LDA (VWN) gives Li3Zn (P4/mmm) a D(E) averaged from about 0.2 eV below to about 0.2 eV above E<sub>F</sub> of 0.438 states/eV per atom.